PBEsol at r2SCAN's lattice gives a F–H defect pair (F<sub>O</sub>–H<sub>i</sub>) in Hf1 O4 Zr1 [Pc, No. 7] (polar orthorhombic phase, Hf and Zr in alternate (001) planes, charge -2, at a 3-fold site of O, C1 symmetry, local vibrational mode: the 2nd highest of 3) an ω<sub>harm</sub> (96-site cell, 1 k-point) of 1262 1/cm.